DFT results

Q: What does optB88-vdW//rev-vdW-DF2 give for the reaction SiFI* → SiF* + I* on Si-terminated PtSi(011) (axes b < a < c) (remark: not checked against measurements)?
A: The ΔE of reaction with adsorbates at infinite separation is -0.40 eV.